tetragonal Ag₂CdPbO₄ (I4̄2m, #121) by BEEF-vdW => density of states within about 0.4 eV of the Fermi level 0.481 states/eV per atom
Fe2NiB2 (P2/m) by r²SCAN => density of states within about 0.4 eV of the Fermi level 0.680 states/eV per atom, spin polarisation near the Fermi level -42.41 %, largest spin moment on one atom 2.385 μB
Lu2ZnIn (P4/mmm) by HSE12s => density of states within about 0.4 eV of the Fermi level 0.497 states/eV per atom
orthorhombic LaCo (Cmcm, #63) by r²SCAN => density of states within about 0.4 eV of the Fermi level 0.642 states/eV per atom, spin polarisation near the Fermi level 10.00 %, largest spin moment on one atom 1.252 μB
La3Zn2 (I4/mmm) by SOGGA => density of states within about 0.4 eV of the Fermi level 0.981 states/eV per atom
tetragonal Ti₂GeSi₃ (P4/mmm, #123) by SCAN => density of states within about 0.4 eV of the Fermi level 0.716 states/eV per atom
orthorhombic VRuCoPt (Pmmm, #47) by HISS => density of states within about 0.4 eV of the Fermi level 0.323 states/eV per atom, highest zone-centre vibration of the computed cell 302.7 cm⁻¹
monoclinic Mo₅WPt₂ (C2/m, #12) by HSEsol => density of states within about 0.4 eV of the Fermi level 0.615 states/eV per atom, energy of mixing from Mo3Pt and W3Pt in the P2/m structure -1.311 meV/atom